Simulation summary

crystal; space group; method; enthalpy of formation [eV/atom]
CsK2YNb2O8; P-3m1; SevenNet-l3i5 (machine-learned potential); -2.58